First-principles data

Formula & Space group & System & Method & Result \\
\hline
C49 hafnium digermanide & - & absolute temperature 300 K & r2SCAN & frequency below which heat is carried (50%) 90 cm-1; frequency below which heat is carried (90%) 158 cm-1 \\
LiMgN & Pnma & holes & HSE06 + SOC & Seebeck coefficient at 600 K (doping 1e+18 per cm³) 790 μV/K; Seebeck coefficient at 600 K (doping 1e+19 per cm³) 592 μV/K; Seebeck coefficient at 600 K (doping 1e+20 per cm³) 395 μV/K; Seebeck coefficient at 600 K (doping 1e+21 per cm³) 210 μV/K \\